transition-state theory on optB88-vdW//r2SCAN+rVV10 predicts that the reaction [C7H5O]* + Ru(tmm)(CO)3 → [C7H5O]Ru(tmm)(CO)2* + CO (Ru(tmm)(CO)3 = tricarbonyl(trimethylenemethane)ruthenium) at a full inhibitor layer of benzaldehyde (bound by benzaldehyde → C7H5O* + ½ H2; 2.5 per nm²) on clean ruthenium (0001) surface (1.57 nm² periodic slab, gas held at 10 Pa) (remark: not checked against measurements; an unconfirmed saddle; with estimated vibrations) has a Arrhenius activation energy of the reaction from the adsorbed state (250 °C) of 1.61 eV, a log10 of the rate constant of the reaction from the adsorbed state in s⁻¹ (250 °C) of -3.1, a log10 of the reverse rate constant in s⁻¹ (250 °C) of 7.9 and a log10 of the reaction probability per collision (250 °C) of -13.5. transition-state theory on ωB97M-V//r2SCAN+rVV10 predicts that the reaction O-H* + Ru(tmm)(CO)3 → O-Ru(CO)3(tmm·H)* (Ru(tmm)(CO)3 = tricarbonyl(trimethylenemethane)ruthenium) at a full inhibitor layer of tris(dimethylamino)(methyl)silane (bound by SiMe(NMe2)3 + H* → SiC5H15N2* + C2H7N; 1.4 per nm²), less one molecule per cell, on a-SiO₂ (4.1 OH/nm²) (1.45 nm² periodic slab, gas held at 10 Pa) (remark: not checked against measurements; one patch of a glass that a learned potential made; the slab has a lower form; with estimated vibrations) has a Arrhenius activation energy of the reaction from the adsorbed state (250 °C) of 1.05 eV, a log10 of the rate constant of the reaction from the adsorbed state in s⁻¹ (250 °C) of 2.2, a log10 of the reverse rate constant in s⁻¹ (250 °C) of -1.9 and a log10 of the forward rate per site in s⁻¹, ignoring the reverse reaction (250 °C) of -4.1. transition-state theory on HSE06-D3(BJ)//r2SCAN+rVV10 gives the reaction PhCOOH → C7H5O2* + H* (by O-H scission, opening one of the surface's Si-N bonds; PhCOOH = benzoic acid) on a-Si₃N₄ surface bearing 4.3 NH₂ groups and 4.3 NH groups per nm² (1.16 nm² periodic slab, gas held at 10 Pa) (remark: r2SCAN+rVV10 missed its lab check on sticking probabilities; its edge-sharing tetrahedra may be unusually reactive; one patch of a glass that a learned potential made; the saddle covers only part of the step; the slab has a lower form; with estimated vibrations) a Arrhenius activation energy of the reaction from the adsorbed state (250 °C) of 0.59 eV, a log10 of the rate constant of the reaction from the adsorbed state in s⁻¹ (250 °C) of 7.2, a log10 of the reverse rate constant in s⁻¹ (250 °C) of 6.8 and a log10 of the forward rate per site in s⁻¹, ignoring the reverse reaction (250 °C) of 4.1. transition-state theory on r2SCAN+rVV10 gives the reaction O-H* + Hf(OtBu)4 → O-Hf(OtBu)3* + tBuOH (Hf(OtBu)4 = tetrakis(tert-butoxo)hafnium) at a full inhibitor layer of butanethiol (bound by BuSH + OH* → C4H9S* + H2O; 3.3 per nm²) on a-HfO₂ (6.7 OH/nm²) (1.19 nm² periodic slab, gas held at 10 Pa) (remark: not checked against measurements; a surface atom is drawn up, over an unknown barrier; an unconfirmed saddle; crowded by its periodic images; one patch of a glass that a learned potential made; with estimated vibrations) a Arrhenius activation energy of the reaction from the adsorbed state (250 °C) of 1.45 eV, a log10 of the prefactor of the reaction from the adsorbed state in s⁻¹ (250 °C) of 9.6 and a log10 of the rate constant of the reaction from the adsorbed state in s⁻¹ (250 °C) of -4.4. transition-state theory on optB88-vdW//r2SCAN+rVV10 gives the reaction Mo(PhEt)2 → C16H19Mo* + H* (by C-H scission, on the surface's metal atoms; Mo(PhEt)2 = bis(ethylbenzene)molybdenum) at a full inhibitor layer of pyridine (bound by pyridine → C5H4N* + ½ H2; 4.5 per nm²) on TiN (100), bare (1.78 nm² periodic slab, gas held at 10 Pa) (remark: not checked against measurements; its electronic state is in doubt; other bonds change too; the inhibitors move aside, over an unknown barrier; with estimated vibrations) a Arrhenius activation energy of the reaction from the adsorbed state (250 °C) of 2.49 eV, a log10 of the rate constant of the reaction from the adsorbed state in s⁻¹ (250 °C) of -11.2 and a log10 of the reverse rate constant in s⁻¹ (250 °C) of -4.0. transition-state theory on rev-vdW-DF2//r2SCAN+rVV10 gives the reaction O-H* + MoCl5 → O-MoCl4* + HCl at a full inhibitor layer of pyrrole (bound by pyrrole + OH* → C4H4N* + H2O; 2.7 per nm²), less one molecule per cell, on a-Al₂O₃ (7.2 OH/nm²) (1.11 nm² periodic slab, gas held at 10 Pa) (remark: not checked against measurements; an unconfirmed saddle; one patch of a glass that a learned potential made; the slab has a lower form; with estimated vibrations) a Arrhenius activation energy of the reaction from the adsorbed state (400 °C) of 0.90 eV, a log10 of the rate constant of the reaction from the adsorbed state in s⁻¹ (400 °C) of 6.5, a log10 of the reverse rate constant in s⁻¹ (400 °C) of 10.2 and a log10 of the reaction probability per collision (400 °C) of -0.4. transition-state theory on r2SCAN+rVV10 gives the reaction Mo(NtBu)2(NMe2)2 → Mo(NtBu)2(NMe2)* + NMe2* (Mo(NtBu)2(NMe2)2 = bis(tert-butylimido)bis(dimethylamido)molybdenum) at a full inhibitor layer of aniline (bound by aniline → C6H6N* + ½ H2; 2.0 per nm²), less one molecule per cell, on clean tungsten (110) surface (1.48 nm² periodic slab, gas held at 10 Pa) (remark: not checked against measurements; with estimated vibrations) a Arrhenius activation energy of the reaction from the adsorbed state (250 °C) of 0.50 eV, a log10 of the prefactor of the reaction from the adsorbed state in s⁻¹ (250 °C) of 13.1, a log10 of the rate constant of the reaction from the adsorbed state in s⁻¹ (250 °C) of 8.3, a log10 of the reverse rate constant in s⁻¹ (250 °C) of 1.7 and a log10 of the reaction probability per collision (250 °C) of 0.0.